DFT results

| crystal | space group | case | functional | remark | computed band gap [eV] |
|---|---|---|---|---|---|
| PbSe₂Sn | R3m | - | DFT-LDA | - | 0.46 |
| MgSc2Zn | P4mm | (110) surface, 8.9 Å film | AM05 | - | 0.00 |
| C₃Mo₂Sm₂ | C2/m | - | HISS | - | 0.00 |
| (100)-oriented FrGaSSe surface | P1̄ | 11.1 Å film | DFT (r2SCAN) | - | 2.83 |
| (001)-oriented CrInO₃ surface | Pnma | 10.3 Å film | PBEsol+DMFT | not the ground state | 1.69 |
| (110)-oriented AgAlCu₂ surface | P4mm | 8.7 Å film | DFT-LDA | - | 0.00 |
| PbSn2Te3 | Immm | - | HISS+SOC | - | 0.00 |
| SrMnTeO6 | P312 | (11-20) surface, 5.1 Å film | hybrid DFT (HSE06) | - | 3.04 |
| Ga₃Si₅V₄ | P1 | - | DFT (PBEsol) | - | 0.00 |
| (001)-oriented MoSiTi surface | Pnma | 12.0 Å film | HISS | - | 0.00 |
| (112̄0)-oriented Al₂As₂BP surface | P3m1 | 9.4 Å film | hybrid DFT (HSE06) | - | 1.09 |
| AgAsGa₂Se₂ | F222 | - | DFT (PBEsol) | - | 0.00 |
| MgNiSn₂ | Cmmm | - | HSE12s | - | 0.00 |
| Sc3GeS2 | P-3m1 | (11-20) surface, 7.4 Å film | hybrid DFT (HSE06) | - | 0.00 |
| (110)-oriented AgMgPtZr surface | F4̄3m | 7.0 Å film | hybrid DFT (HSE06) | - | 0.00 |
| (101̄0)-oriented Pt₂Sc₃ surface | P3̄m1 | 11.8 Å film | SCAN+rVV10 | - | 0.00 |
| (110)-oriented Au₂CuTa surface | P4mm | 10.1 Å film | DFT (r2SCAN) | - | 0.00 |
| SrCo2P4 | I4/mmm | - | DFT (r2SCAN) | - | 0.00 |
| NiCuZnAl | P4mm | - | HISS | - | 0.00 |
| (100)-oriented In₆Pd₄Sr surface | I4̄2m | 10.5 Å film | hybrid DFT (HSE06) | - | 0.00 |
| CaMn₂Sb₂ | P3̄m1 | - | DFT (PBEsol) | not the ground state | 0.00 |
| (112̄0)-oriented AgAl₂Co surface | P3̄m1 | 8.5 Å film | hybrid DFT (HSE06) | - | 0.00 |
| (100)-oriented trirutile O₆Ta₂V surface | - | 9.5 Å film | hybrid DFT (HSE06) | not the ground state | 1.40 |
| (110)-oriented IrSc₅Zn₄ surface | P4/mmm | 9.3 Å film | hybrid DFT (HSE06) | - | 0.00 |